First-principles data

* AgBi$_5$Nb$_4$O$_{18}$ (space group #8): r2SCAN hole polaron level above the VBM 1.49 eV, STH binding energy 0.69 eV
* Ga(IO3)3 (space group P63): r2SCAN+rVV10 E$_f$ -0.71 eV per atom
* Hf$_7$ZrO$_{16}$ (space group #2): r2SCAN+rVV10 Wulff shape elongation 1.11, flatness of the Wulff construction 1.054, Wulff area ratio A$_{hkl}$/A$_{total}$ for the dominant form 15 %, weighted surface energy γ̄ (Wulff shape) 1.75 J m⁻², energy of formation of a 5 nm nanocrystal -3.693 eV per atom, ECS sphericity 0.92
* Sc$_3$IrO$_6$ (space group #148): r2SCAN calculated minimum vertical gap between the valence and conduction bands 2.50 eV
* Ag$_2$BeSiS$_4$ (space group #82): HSE06+D3 cell volume per atom 18.4 Å³ per atom
* AgMg2AlTe4 (space group I-42m), interstitial Co: the study of a defect (r2SCAN+rVV10, against HSE06's band edges) energy of formation of the defect with the Fermi energy at the gap centre, in the growth limit that favours it 2.10 eV, ΔE$_f$ of the interstitial (E$_F$ at mid-gap, μ of the pure element) 2.07 eV
* ScAl$_2$B$_6$ (space group #191), (0001)-oriented surface: r2SCAN WF 4.23 eV
* ScIn$_3$S$_6$ (space group #141): DD-r2SCANH with spin-orbit coupling calculated electronic band gap 2.15 eV
* Li$_2$SiO$_3$ (space group #36): r2SCAN+rVV10 volumetric mass density 2.58 g/cm³, ΔE vs. competing phases -45 meV atom⁻¹, cohesive energy 5.53 eV per atom; vs experiment: density 2.52 g/cm³ (298 K)
* BaSb2B2O7 (space group R32): G₀W₀@r2SCAN, before the exciton calculated G₀W₀ quasiparticle gap (excitonic effects neglected) 4.47 eV
* Ca$_2$BeP$_2$ (space group #36), (130)-oriented surface: r2SCAN E$_{vac}$ − E$_{VBM}$ 3.75 eV
* ScZr$_5$N$_4$ (space group #12), Bi at infinite dilution: r2SCAN solution energy of Bi on the Zr site 2.63 eV, enthalpy of solution of Bi substituting for Zr at the solubility limit 3.49 eV, misfit volume of substitutional bismuth on the zirconium sublattice 6.3 Å3
* Tb$_4$Pb$_2$C (space group #139): r2SCAN (remark: 4f moments left out) net spin moment 0.00 μ_B/atom
* Sr3Ga3N5 (space group P-1): r2SCAN+rVV10, without spin-orbit coupling, averaged at 300 K, over all directions average hole effective mass 1.47 m₀
* AgCuGa$_2$O$_4$ (space group #187), (11$\bar{2}$0)-oriented surface: RPBE (remark: on (11−20), next to Ag) E$_a$(H$_2$(g) dissociative adsorption, RPBE) 0.562 eV, E$_{TS}$ for H$_2$ dissociation in RPBE 0.56 eV
* ThSc$_2$Mg (space group #123): r2SCAN Wulff shape elongation 1, flatness of the Wulff construction 1.16, Wulff area ratio A$_{hkl}$/A$_{total}$ for the dominant form 42 %, weighted surface energy γ̄ (Wulff shape) 1.15 J m⁻², energy of formation of a 5 nm nanocrystal 0.215 eV per atom, ECS sphericity 0.94